Simulation summary

compound; symmetry; case; theory; remark; substitution energy [eV]
KAuCl4; P21/c; Zn_Au (site 2 of 2), sublattice concentration 1/4; GGA-PBEsol; doubtful: it includes the strain energy of another functional's geometry; -0.85
Ge3Si; P3m1; As_Si (site 2 of 2), sublattice concentration 1/8; r²SCAN; doubtful: it includes the strain energy of another functional's geometry; 0.37
CuGaSSe; I212121; Hg_Ga, sublattice concentration 1/8; PET-OMat-S (machine-learned potential); -; 1.37
LiFeP; P4/nmm; Ni_Fe, sublattice concentration 1/8; revTPSS; doubtful: it includes the strain energy of another functional's geometry; -0.41
RbCu4S3; P4/mmm; La_Rb, sublattice concentration 1/4; PET-MAD-S 1.6 (machine-learned potential); -; -1.95
RuCuAl2; P4/mmm; Si_Al, sublattice concentration 1/16; GGA-PBEsol; -; 0.17
HfTiBN; R3m; Bi_Hf, sublattice concentration 1/7; MACE-MPA-0 (machine-learned potential); -; 5.62
Fe2Ni; P-3m1; Cu_Ni, sublattice concentration 1/9; MACE-MPA-0 (machine-learned potential); -; 0.42
CoNi3Si8; Pmmm; Mn_Ni (site 2 of 2), sublattice concentration 1/6; MACE-MPA-0 (machine-learned potential); -; 0.38
Ga4PN3; P-43m; C_N, sublattice concentration 1/12; GGA-PBE; doubtful: it includes the strain energy of another functional's geometry; 2.47
SbSeI; P21/c; As_Se, sublattice concentration 1/12; rev-vdW-DF2; -; 1.42
Cd2ZnTe3; I-4m2; Mn_Zn, sublattice concentration 1/5; GGA-PBEsol; doubtful; 0.87